Mg2BaP2O8 [P-3]
functional: SevenNet-0 (machine-learned potential)
cell volume per atom: 15.8 Å^3/atom

AmNTe [P4/nmm]
functional: rVV10+SOC
DOS near EF (about ±0.2 eV): 1.021 states/eV per atom
largest atomic spin magnetic moment: 5.070 μB
magnitude of the largest atomic orbital magnetic moment: 0.975 μB

PdCo4 intermetallic [C2/m]
functional: r2SCAN
volumetric mass density: 9.675 g/cm³
mean nearest-neighbour (NN) spacing: 2.452 angstrom
cell length a: 8.445 angstrom
b: 2.573 angstrom
length of lattice vector c: 6.252 angstrom
conventional unit cell angle β: 120.2 degrees

Pb7S5Se2 [C2/m], +3% biaxial strain in the (001) plane
functional: HSE06
theoretical lowest direct band-gap energy E_dir: 0.925 eV
total energy per atom referenced to zero strain: 13.92 meV/atom
mean in-plane stress σ∥ (positive = tensile): 2.630 GPa